First-principles data

formula & space group & functional & remark & result \\
\hline
MnPd7Ge2 & I4/mmm & DFT-r2SCAN & - & volume 15.8 Å³/atom \\
Al₂GeTe & I4̄2d & Boltzmann equation in r2SCAN & - & share of the lattice thermal conductivity that is tunnelling between modes at 300 K by the Boltzmann equation in r2SCAN 0.69 %; ratio of the best direction's lattice thermal conductivity to the worst's at 300 K by the Boltzmann equation in r2SCAN 1.07; lattice thermal conductivity in its worst direction at 300 K by the Boltzmann equation in r2SCAN 21.44 W/(m K); mean width of the phonons, as a share of their frequency, at 300 K by the Boltzmann equation in r2SCAN 0.72 %; mean lattice thermal conductivity in r2SCAN at 300 K 22.4 W/(m K) \\
ErNbN₂ & P6₃/mmc & r2SCAN+rVV10 & 4f moments left out & net magnetic moment 0.00 μB/atom \\
Pd₈Ge & I4/mmm & DFT-r2SCAN & - & net magnetic moment 0.00 μB/atom \\